DFT results

bare W(110) vs. β-Si3N4(0001), σ(OH) = 6.0 nm⁻², σ(NH) = 6.0 nm⁻², initial uptake of tetrakis(dimethylamido)hafnium with no inhibitor, precursor pressure of 10 Pa; transition-state theory on r²SCAN+rVV10 (no better than guessing on published processes) (remark: this method missed its lab check on sticking probabilities; first steps on ideal surfaces, not a film's selectivity; the slab has a lower form; this approach missed its lab check on selectivity; uptake on W(110) may be too high); base-10 logarithm of the W(110)-to-hydroxylated-Si3N4 uptake rate ratio at 150 °C: 0.0; base-10 logarithm of the W(110)-to-hydroxylated-Si3N4 uptake rate ratio at 250 °C: 0.0; base-10 logarithm of the W(110)-to-hydroxylated-Si3N4 uptake rate ratio at 350 °C: 0.1